Compound; System; Method; Remark; Result
near-interfacial V_O in an amorphous SiO2/InGaZnO4 bilayer, both layers amorphous; at a depth of 3.3 Å in amorphous InGaZnO4 from interface 1, with 1 Ga, 1 In and 2 Zn nearest neighbors; HSE06; "one site in one model; one charge is only metastable; the glass itself may hold the carrier; includes a wider rearrangement of the stack; not converged with the cell's size; a lower structure may be missing; this method missed its lab check"; "vertical level above valence band of amorphous InGaZnO4 (charge +1 to +2) 2.18 eV; relaxation energy after the vertical transition (charge +1 to +2) 0.91 eV; mass-weighted displacement ΔQ between the charge states (+2/+1) 4.5 amu^½ Å"
near-interfacial O_i defect in an a-Al2O3/a-InGaZnO4 stack; 1.5 Å from interface 1 in a-InGaZnO4, bonded to 1 O for q = +2 and to 1 Al + 1 Ga for q = -2; HSE06; "one site in one model; a metastable level; the glass itself may hold the carrier; includes a wider rearrangement of the stack; not converged with the cell's size; this method missed its lab check; includes rebonding"; "vertical level above valence band of amorphous InGaZnO4 (charge 0 to +1) 0.20 eV; relaxation energy after the vertical transition (charge 0 to +1) 1.68 eV; mass-weighted displacement ΔQ between the charge states (+1/0) 13.3 amu^½ Å"
near-interfacial H_i defect in an a-HfO2/a-InGaZnO4 stack; 0.3 Å from interface 1 in a-HfO2, bonded to 1 O for q = +1 and to 1 In + 1 Zn for q = -1; HSE06; "one site in one model; a metastable level; its depth differs with its charge; this method missed its lab check; includes rebonding"; "vertical level above valence band of amorphous InGaZnO4 (charge -1 to 0) 0.47 eV; relaxation energy after the vertical transition (charge -1 to 0) 0.60 eV; mass-weighted displacement ΔQ between the charge states (0/-1) 18.6 amu^½ Å"